Simulation summary

Formula	Case	Method	Remark	Result
interstitial H near the interfaces of the Si(110)/SiO2/HfO2 stack	2.7 Å into the amorphous SiO2 from interface 3, the second interface of SiO2 with HfO2, bonded to 1 O at charge +1, bonded to 1 Hf at charge -1	TASK	one site in one model; its depth differs with its charge; the same calculation in HSE06 missed its lab check	(+1/-1) charge transition level above the Si VBM 0.69 eV
regular Si-Si bond with added H near the interface of nitrided SiO2 on Si(001)	1.2 Å from interface 1 on the Si side	HSE06	one site in one model; a metastable level; the defect moves or rebonds away from this site; this method missed its lab check	(+1/0) charge transition level above the Si VBM 0.86 eV; (0/-1) charge transition level above the Si VBM 0.80 eV
H_i in the interfacial region of Si4O5N2 on Si(001)	0.5 Å into the Si from interface 2, bonded to 1 N at charge +1, bonded to 1 Si at charge -1	HISS	one site in one model; its depth differs with its charge; the same calculation in HSE06 missed its lab check	(+1/-1) charge transition level above the Si VBM 1.37 eV